DFT results

P substituted for Mo at the coincidence interface of tetragonal MoSi2(110) and the Si-terminated 3C-SiC(111) surface, area per solute 0.71 nm², supercell with 4:9 surface cells, rotation angle 0.1°, in-plane strains in SiC of -2% and -2.3% | r²SCAN (remark: not checked against measurements; an idealized interface, with no sites tried inside the SiC) | free-surface segregation energy from a substitutional site in bulk MoSi2 (negative if bound), solute on the MoSi2 fracture surface: -4.47 eV